First-principles data

gas-phase ion-pair formation e⁻ + SiH2(nPr) → SiH(nPr)⁺ + H⁻ + e⁻ by PBE0-D3(BJ)//ωB97X-D3(BJ) (remark: not checked against measurements) → thermochemical threshold energy at 0 K 9.99 eV
reaction InH3(C2H4)(g) + e⁻ → InH3(g) + C2H4⁺(g) + 2e⁻ by CCSD(T)//ωB97X-D3(BJ) (remark: not checked against measurements) → thermochemical threshold energy at 0 K 10.79 eV
gas-phase negative ion formation via e⁻ + SiHFClBr → SiFClBr⁻ + H by B2GP-PLYP-D3(BJ)//ωB97X-D3(BJ) (remark: not checked against measurements) → thermochemical threshold energy at 0 K 1.04 eV
gas-phase DEA channel C2H5 + e⁻ → CH3⁻ + CH2, parent molecule: ethyl radical by r2SCAN-D4//ωB97X-D3(BJ) (remark: not checked against measurements) → thermochemical threshold energy at 0 K 4.16 eV
the gas-phase dissociative electron attachment e⁻ + SiMe2(iPr) → SiMe(iPr)⁻ + CH3 by B2GP-PLYP-D3(BJ)//ωB97X-D3(BJ) (remark: not checked against measurements) → thermochemical threshold energy at 0 K 2.16 eV
gas-phase ion-pair formation e⁻ + i-C3F7I → CF3CICF3⁺ + F⁻ + e⁻, parent molecule: heptafluoro-2-iodopropane by B2GP-PLYP-D3(BJ)//ωB97X-D3(BJ) (remark: not checked against measurements) → thermochemical threshold energy at 0 K 10.16 eV
NbCl2⁺ formation from gas-phase NbFCl2 (e⁻ + NbFCl2 → NbCl2⁺ + F + 2e⁻) by CCSD(T)//ωB97X-D3(BJ) (remark: not checked against measurements) → thermochemical threshold energy at 0 K 13.94 eV
gas-phase dissociative electron attachment e⁻ + ZrCp(NH2)3 → ZrCp(NH2)2 + NH2⁻ by r2SCAN-D4//ωB97X-D3(BJ) (remark: not checked against measurements) → thermochemical threshold energy at 0 K 3.32 eV
gas-phase dissociative electron attachment e⁻ + GaCl(NEtMe) → GaCl + NEtMe⁻ by ωB97M-V//ωB97X-D3(BJ) (remark: not checked against measurements) → thermochemical threshold energy at 0 K 0.16 eV
gas-phase dissociative ionization e⁻ + BeMe → Be + CH3⁺ + 2 e⁻ by B2GP-PLYP-D3(BJ)//ωB97X-D3(BJ) (remark: not checked against measurements) → thermochemical threshold energy at 0 K 12.01 eV
reaction SiOBr(g) + e⁻ → SiBr⁺(g) + O⁻(g) + e⁻ by PBE0-D3(BJ)//ωB97X-D3(BJ) (remark: not checked against measurements) → thermochemical threshold energy at 0 K 11.52 eV
gas-phase dissociative electron attachment e⁻ + B(vinyl)3 → B(vinyl)2⁻ + C2H3 by B2GP-PLYP-D3(BJ)//ωB97X-D3(BJ) (remark: not checked against measurements) → thermochemical threshold energy at 0 K 4.13 eV
the gas-phase dissociative ionization e⁻ + InBrI → InI + Br⁺ + 2 e⁻ by B2GP-PLYP-D3(BJ)//ωB97X-D3(BJ) (remark: not checked against measurements) → thermochemical threshold energy at 0 K 13.16 eV
gas-phase dissociative electron attachment e⁻ + EtCOMe → CH3CHC(O)CH3 + H⁻, parent molecule: 2-butanone by CCSD(T)//ωB97X-D3(BJ) (remark: not checked against measurements) → thermochemical threshold energy at 0 K 3.16 eV
gas-phase dissociative ionization e⁻ + SnCl4(SMe2) → SnCl4⁺ + Me2S + 2 e⁻ by B2GP-PLYP-D3(BJ)//ωB97X-D3(BJ) (remark: not checked against measurements) → thermochemical threshold energy at 0 K 11.80 eV
the gas-phase dissociative ionization e⁻ + FeF(CO)3 → FeF(CO)2⁺ + CO + 2 e⁻ by r2SCAN-D4//ωB97X-D3(BJ) (remark: not checked against measurements; a ground state's spin is unsure) → thermochemical threshold energy at 0 K 9.29 eV
gas-phase dissociative ionization e⁻ + SnCl2(NCMe) → SnCl(NCMe)⁺ + Cl + 2 e⁻, NCMe: acetonitrile by PBE0-D3(BJ)//ωB97X-D3(BJ) (remark: not checked against measurements) → thermochemical threshold energy at 0 K 9.94 eV
gas-phase dissociative ionization e⁻ + Ti(OEt)4 → Ti(OEt)3⁺ + OEt + 2 e⁻ by B2GP-PLYP-D3(BJ)//ωB97X-D3(BJ) (remark: not checked against measurements; a structure keeps a stray imaginary mode) → thermochemical threshold energy at 0 K 10.43 eV
the gas-phase dissociative electron attachment e⁻ + W(CO)2(NO) → W(CO)(NO)⁻ + CO by PBE0-D3(BJ)//ωB97X-D3(BJ) (remark: not checked against measurements) → thermochemical threshold energy at 0 K 0.44 eV
dissociative electron ionisation of an isolated Cu(NH2)2 molecule into Cu(NH2)⁺, neutral NH2 and 2 outgoing electrons by PBE0-D3(BJ)//ωB97X-D3(BJ) (remark: not checked against measurements; the double hybrid and the other functionals disagree) → thermochemical threshold energy at 0 K 10.65 eV
RuOF⁺ formation from gas-phase RuO2F (e⁻ + RuO2F → RuOF⁺ + O + 2e⁻) by B2GP-PLYP-D3(BJ)//ωB97X-D3(BJ) (remark: not checked against measurements) → thermochemical threshold energy at 0 K 14.01 eV
the gas-phase dissociative ionization e⁻ + RuCp(allyl)(CO) → RuCp(CO) + allyl⁺ + 2 e⁻ by r2SCAN-D4//ωB97X-D3(BJ) (remark: not checked against measurements) → thermochemical threshold energy at 0 K 11.75 eV
reaction MoCl2(CO)2(g) + e⁻ → MoCl2(CO)(g) + CO⁺(g) + 2e⁻ by B2GP-PLYP-D3(BJ)//ωB97X-D3(BJ) (remark: not checked against measurements; a ground state's spin is unsure) → thermochemical threshold energy at 0 K 15.98 eV
gas-phase dissociative electron attachment e⁻ + InMe(NMe3) → In(NMe3) + CH3⁻ by CCSD(T)//ωB97X-D3(BJ) (remark: not checked against measurements) → thermochemical threshold energy at 0 K 2.26 eV
gas-phase dissociative ionization e⁻ + Hf(NMe2)3(NEtMe) → Hf(NMe2)2(NEtMe)⁺ + NMe2 + 2 e⁻ by r2SCAN-D4//ωB97X-D3(BJ) (remark: not checked against measurements) → thermochemical threshold energy at 0 K 9.07 eV
the gas-phase ion-pair formation e⁻ + [AlF3]2 → AlF3⁺ + AlF3⁻ + e⁻ by ωB97M-V//ωB97X-D3(BJ) (remark: not checked against measurements; unsure, as CCSD(T) disagrees) → thermochemical threshold energy at 0 K 15.41 eV
gas-phase dissociative ionization e⁻ + OsMe → Os⁺ + CH3 + 2 e⁻ by B2GP-PLYP-D3(BJ)//ωB97X-D3(BJ) (remark: not checked against measurements) → thermochemical threshold energy at 0 K 10.88 eV
the gas-phase dissociative electron attachment e⁻ + HfF4(py) → HfF4⁻ + pyridine, py: pyridine by PBE0-D3(BJ)//ωB97X-D3(BJ) (remark: not checked against measurements) → thermochemical threshold energy at 0 K 0.66 eV
electron attachment to an isolated ZrF(OH)2 molecule with dissociation into neutral ZrF(OH) and the OH⁻ anion by r2SCAN-D4//ωB97X-D3(BJ) (remark: not checked against measurements; a ground state's spin is unsure) → thermochemical threshold energy at 0 K 3.99 eV
the gas-phase dissociative ionization e⁻ + P(vinyl)3 → P(vinyl)2 + C2H3⁺ + 2 e⁻ by B2GP-PLYP-D3(BJ)//ωB97X-D3(BJ) (remark: not checked against measurements) → thermochemical threshold energy at 0 K 11.74 eV
gas-phase EI fragmentation pathway SbOBr3 + e⁻ → SbBr3 + O⁺ + 2e⁻ by B2GP-PLYP-D3(BJ)//ωB97X-D3(BJ) (remark: not checked against measurements) → thermochemical threshold energy at 0 K 16.03 eV
gas-phase dissociative electron attachment e⁻ + iPrOH → CH3CHOH⁻ + CH3, parent molecule: isopropanol by PBE0-D3(BJ)//ωB97X-D3(BJ) (remark: not checked against measurements) → thermochemical threshold energy at 0 K 4.00 eV